At the PBEsol level, Ta<sub>3</sub>Ti<sub>2</sub>Ca<sub>4</sub>N<sub>9</sub> (P2/m) shows an energy of formation of -1.5 eV/atom. At the PBEsol level, Al<sub>2</sub>Zn<sub>15</sub>Na<sub>2</sub> (R-3m) shows an energy of formation of 0.0 eV/atom. At the r²SCAN level, PaMnCSb (P4/nmm) shows an energy of formation of -0.5 eV/atom. According to PBEsol, Ta<sub>3</sub>Ti<sub>3</sub>N<sub>7</sub> (R3) has an energy of formation of -1.5 eV/atom. According to r²SCAN, LaOSe (I4<sub>1</sub>/acd) has an energy of formation of -2.8 eV/atom. At the r²SCAN level, Rh<sub>2</sub>Pb<sub>2</sub>O<sub>7</sub> (Fd-3m) shows an energy of formation of -1.1 eV/atom. At the r2SCAN+rVV10 level, SnPtSe (R3) shows an energy of formation of -0.7 eV/atom. According to r²SCAN, PtIrBa<sub>4</sub> (R-3m) has an energy of formation of -0.4 eV/atom. According to r2SCAN+rVV10, Mo<sub>5</sub>Zn<sub>2</sub>Te<sub>12</sub> (Fmm2) has an energy of formation of -0.3 eV/atom. At the r²SCAN level, Ni5Cu2Be5Zn2 (P4mm) shows an energy of formation of -0.3 eV/atom. According to r²SCAN, Sc5MgOs4 (R-3m) has an energy of formation of -0.4 eV/atom. According to r²SCAN, Rb2TlGaTe4 (I-42m) has an energy of formation of -0.8 eV/atom.